Calculations on a 5-atom Mg cluster on bare β-Mo2N(001) (lowest form found, unreacted with the surface) with RPBE (remark: the same calculation in r2SCAN+rVV10 missed its lab check; a larger cell may hold a lower, longer shape) yield an energy per atom to break the cluster up completely into isolated adatoms on the surface of 0.36 eV, an adatom detachment energy (one atom, final state an isolated adatom) of 0.40 eV, an E_form per atom (vs. bulk metal) of -0.18 eV, a per-atom atomisation energy of the adsorbed cluster into gas-phase atoms, leaving the clean slab of 1.51 eV and a binding energy relative to separate adsorbed clusters of 3 and 2 atoms (positive if bound) of 0.72 eV. Calculations on diffusion of interstitial I in TaN (tantalum nitride) (P-62m) (I on the N site with that atom kicked out in the ground state, along the fastest diffusion direction, [001], at 1 bar I2, assuming a dilute solution and no compound formation) with RPBE + harmonic transition-state theory on rescaled r²SCAN geometries and vibrations (remark: not checked against measurements; the small cell strains the interstitial, raising its energy; the small cell strains the saddle, raising its energy; one saddle of the network is mostly a move of host atoms, with an assumed prefactor; a lower path may have been missed) yield a log₁₀ of the permeability Φ (atoms m⁻¹ s⁻¹) at 100 °C of -200.0, a log₁₀ of the permeability Φ (atoms m⁻¹ s⁻¹) at 400 °C of -103.4 and a log₁₀ of the permeability Φ (atoms m⁻¹ s⁻¹) at 800 °C of -58.6. Calculations on the third intermediate in the aqueous cleavage of the Si-O bond of Si(OSi(OH)3)F2-OSi(OH)3 (a cluster model of SiO2) by HF2⁻ (3 further explicit waters, etchant at 1 mol/L, associative path; at this point: adduct) with ωB97M-V/SMD//B3LYP-D4 yield a WBI(Si–O_leaving) of 0.35, a central Si atomic charge (IAO) of 1.97 e and an IAO charge on the leaving O of -0.85 e. Calculations on a Ga atom (bonded to 5 O at 1.85 to 2.09 Å; 2.2 Å from the defect's centre; 3.2 Å into the amorphous InGaZnO4 from the interface) at interstitial H (charge +1; 1.0 Å into the amorphous InGaZnO4 from the interface) in a stack of amorphous InGaZnO4 with an amorphous HfO2 overlayer with HSE06 (remark: one small model of the interface) yield a Ga IAO charge (ground state) of 1.06 e. With optB86b-vdW on r²SCAN geometries, we obtain for vacancy-assisted vanadium migration in Ni2Al3 (P-3m1) (substitutional on the Al site, paired with V_Al) a magnetic moment of V at the transition state of 0 μ_B. Calculations on the reaction TiCl3* → TiCl2* + Cl* (further dissociation; following TiCl4 → TiCl3* + Cl*; the grafted Ti is bonded to three Al of the surface) on clean Al(111) (in-plane supercell area 1.10 nm²) with r²SCAN+rVV10 yield a d(Ti–Cl) at the TS (bond cleaved) of 3.36 Å and a lower bound on the TS imaginary frequency of 61 1/cm. Calculations on S_O in β-gallium(III) oxide (C2/m) (threefold O site, two Ga_oct neighbors, charge +2, off-center S, free-carrier scattering neglected, 1e20 cm⁻³ defects) with HSE06 (partly with r²SCAN force constants) + T-matrix and Boltzmann transport (remark: the same calculation in r2SCAN missed its lab check on dopants that give free carriers) yield an average phonon-defect relaxation rate 1/τ at 1.5 THz, mass mismatch only of 0.021 ns⁻¹, an average phonon-defect relaxation rate 1/τ at 2 THz, mass mismatch only of 0.076 ns⁻¹, an average phonon-defect relaxation rate 1/τ at 3 THz, mass mismatch only of 0.31 ns⁻¹, an average phonon-defect relaxation rate 1/τ at 4 THz, mass mismatch only of 2.4 ns⁻¹ and an average phonon-defect relaxation rate 1/τ at 6 THz, mass mismatch only of 13 ns⁻¹. Calculations on Ru(acac)2(CO)2* ⟶ Ru(acac)2(CO)* + CO* over Ru(0001) at a precoverage of 13.2 Al nm⁻² (1.59 nm² cell, acac: acetylacetonate) with rev-vdW-DF2 (remark: this method missed its lab check on clean surfaces' barriers; the barrier may be far too high, as the path may not begin at the reactant's lowest pose; the surface itself rearranges; the search may have missed a lower arrangement of the layer) yield a saddle-point energy with respect to the gaseous reactant of -1.88 eV. With PBEsol on rescaled r²SCAN geometries, we obtain for a free-standing 0.82 nm diameter [0001] nanowire of Pd2Al3 (P-3m1) (17 atoms per repeat, as Al10Pd7) (remark: this method missed its lab check on elements' work functions) a WF of 4.45 eV. Calculations on an In atom (bonded to 5 O; 3.96 Å from the defect) at an O vacancy (charge 0; the missing O was bonded to 3 In; nearest metals In at 1.7 Å, In at 1.8 Å, In at 2.1 Å, In at 3.5 Å and In at 3.8 Å) in amorphous oxide of In and Zn in the atomic ratio 5:1 with r²SCAN (remark: such values missed their lab check, which had only other elements; a learned potential made the glass; it may ionize in a larger cell) yield a nuclear quadrupole interaction constant C_Q(¹¹⁵In) of 231 MHz and an asymmetry parameter of the nuclear quadrupole interaction of 0.74. With ωB97X-D3(BJ), we obtain for gaseous YCl2(NHtBu) (name: (tert-butylamido)dichloroyttrium) a net atomic charge of yttrium in the Hirshfeld scheme of 0.82 e, a minimum Hirshfeld atomic charge q(Cl) of -0.33 e, a max. Hirshfeld charge on one Cl atom of -0.32 e and a q_Hirshfeld(NHC(CH3)3) of -0.17 e. With HSE06, we obtain for the Al_Zn-Ag_Zn complex in ZnO (zinc oxide) (charge +1, spin 1/2, about C1 symmetry, nucleus: Al with 4 O at 1.75 to 1.79 Å, part of the defect, 3.46 Å from the atom with the most spin) (remark: the isotropic part lacks core polarization) a principal ²⁷Al hyperfine coupling of smallest magnitude of -0.29 MHz, a principal ²⁷Al hyperfine coupling of second-largest magnitude of -0.35 MHz and a largest-magnitude principal component of A(²⁷Al) of 0.59 MHz. Calculations on the Ga_As-C_As complex in GaAs (gallium arsenide) (charge +1, Cs symmetry, local vibrational mode: the highest of 3) with r²SCAN (remark: the structure may be metastable in r2SCAN; the ground state's spin is unsure) yield a harmonic isotopic shift Δν relative to ¹²C on ¹³C labeling of the defect's C atom of -21.1 1/cm. Calculations on the reaction O-AlMeCl* + OH → O-AlCl(OH)* + Me (ligand's substitution by a radical; following O-H* + AlMe2Cl → O-AlMeCl* + CH4; the grafted Al is bonded to one O and one OH of the surface) on α-cristobalite SiO2(101) with 4.9 single silanols per nm² (1.63 nm² cell) with transition-state theory on ωB97M-V//r²SCAN+rVV10 (remark: not checked against measurements; a barrierless path may exist; the saddle may be that of another motion; the surface has already gained unpaired spins) yield a log10 k (s⁻¹) for barrier crossing from the adsorbed state, 100 °C of 8.3, a log10 k (s⁻¹) for barrier crossing from the adsorbed state, 200 °C of 8.9, a log10 k (s⁻¹) for barrier crossing from the adsorbed state, 300 °C of 9.3 and a log10 k (s⁻¹) for barrier crossing from the adsorbed state, 400 °C of 9.5. Calculations on reacted MoCl5 (split into Cl4Mo (on Ir and O) and Cl (on Ir)) on Ir(111), with a quarter layer of O in fcc hollows (2×2) (coverage 0.98 per nm²) with r²SCAN on r²SCAN+rVV10 geometries (remark: other products may be lower) yield a WF after adsorption of 6.17 eV. With r²SCAN+rVV10, we obtain for the Rh(111)/Pca2_1-Hf0.5Zr0.5O2(111)/Rh(111) junction in short circuit (6 cation planes thick, ordered alloy, fcc Rh strained to fit the film, abrupt single-domain model, polarization counted from cubic fluorite, with 1/2 O added for each outermost cation at its top interface, polarized toward the top interface) (remark: not checked against measurements) an out-of-plane electric field in the film (negative when opposite to the polarization) of 4.4 MV/cm.